[r2SCAN+rVV10] P42/nmc-phase Hf0.75Zr0.25O2 whose cation sites are 12.5% Ga and whose O sites are 3.12% vacant, the vacancies compensating the dopant, cell and ions relaxed to zero stress, single Hf21Zr7Ga4O62 SQS cell (remark: the tetragonal cell is distorted, and is tetragonal only on average): mean Born charge of gallium = 3.31 e, mean Born charge of hafnium = 5.18 e, mean Born charge of zirconium = 5.30 e, mean Born charge of oxygen = -2.57 e